First-principles data

Crystal & Space group & Functional & E$_{form}$ [eV atom⁻¹] & expt. \\
\hline
MgS & P4$_{2}$/mnm & PET-OMat-S (machine-learned potential) & -1.40 & MgS (Fm-3m): formation enthalpy = -346 kJ/mol (298.15 K) \\